Computed values

Compound  Symmetry  Method  Result
Mg3AgZn2  P4/mmm  r2SCAN  bulk resistivity times mean free path along the axis where the product is largest 11.6 ×10⁻¹⁶ Ω m²
EuPt2InSi  P4/nmm  r2SCAN  bulk resistivity times mean free path along the axis where the product is largest 20.4 ×10⁻¹⁶ Ω m²
Sr6Mg2In  Fmmm  r2SCAN  bulk resistivity times mean free path along the axis where the product is largest 29.2 ×10⁻¹⁶ Ω m²; degree of spin polarization of the current 15 %
V4AlSnC2  P-6m2  r2SCAN  bulk resistivity times mean free path along the axis where the product is largest 48.3 ×10⁻¹⁶ Ω m²
BaAlSn2  Cmcm  r2SCAN  bulk resistivity times mean free path along the axis where the product is largest 167 ×10⁻¹⁶ Ω m²
CaLaTe2  P63/mmc  r2SCAN+rVV10  bulk resistivity times mean free path along the axis where the product is largest 272 ×10⁻¹⁶ Ω m²
IrNb9S20  P-1  r2SCAN+rVV10  bulk resistivity times mean free path along the axis where the product is largest 190 ×10⁻¹⁶ Ω m²
Sc2Co5AlB2  P4/mbm  r2SCAN  bulk resistivity times mean free path along the axis where the product is largest 74.8 ×10⁻¹⁶ Ω m²; degree of spin polarization of the current -15 %
Mg3Zn2  P42/mnm  r2SCAN  bulk resistivity times mean free path along the axis where the product is largest 13.4 ×10⁻¹⁶ Ω m²
Cu5Ge2Se7  C2  r2SCAN  bulk resistivity times mean free path along the axis where the product is largest 50.8 ×10⁻¹⁶ Ω m²
Mg4Al3  P63/m  r2SCAN  bulk resistivity times mean free path along the axis where the product is largest 10.8 ×10⁻¹⁶ Ω m²
V2IrSi2  P4/mbm  r2SCAN  bulk resistivity times mean free path along the axis where the product is largest 47.9 ×10⁻¹⁶ Ω m²
LuThPd2  Amm2  r2SCAN  bulk resistivity times mean free path along the axis where the product is largest 17.9 ×10⁻¹⁶ Ω m²
SrCu2Au3  P6/mmm  r2SCAN  bulk resistivity times mean free path along the axis where the product is largest 13.2 ×10⁻¹⁶ Ω m²
PaRuB4  Cmmm  r2SCAN  bulk resistivity times mean free path along the axis where the product is largest 39.7 ×10⁻¹⁶ Ω m²
Sc5CSe5  C2/m  r2SCAN  bulk resistivity times mean free path along the axis where the product is largest 42.7 ×10⁻¹⁶ Ω m²
Dy6FeSb2  P-62m  r2SCAN+rVV10  bulk resistivity times mean free path along the axis where the product is largest 35.7 ×10⁻¹⁶ Ω m²; degree of spin polarization of the current -9 %
Zr2NbBi  P4/mmm  r2SCAN  bulk resistivity times mean free path along the axis where the product is largest 16.9 ×10⁻¹⁶ Ω m²
Ba2Sr4Ca5  C2/m  r2SCAN  bulk resistivity times mean free path along the axis where the product is largest 96.6 ×10⁻¹⁶ Ω m²
Ti2NiRu  P4/mmm  r2SCAN  bulk resistivity times mean free path along the axis where the product is largest 16.1 ×10⁻¹⁶ Ω m²
InSe2  Cmcm  r2SCAN  bulk resistivity times mean free path along the axis where the product is largest 405 ×10⁻¹⁶ Ω m²
Sr8P2N3  C2/m  r2SCAN+rVV10  bulk resistivity times mean free path along the axis where the product is largest 421 ×10⁻¹⁶ Ω m²; degree of spin polarization of the current -42 %
Sc2Rh2Ga3Al  Cm  r2SCAN  bulk resistivity times mean free path along the axis where the product is largest 13.5 ×10⁻¹⁶ Ω m²
ZrPt5As  P4/mmm  r2SCAN  bulk resistivity times mean free path along the axis where the product is largest 36.1 ×10⁻¹⁶ Ω m²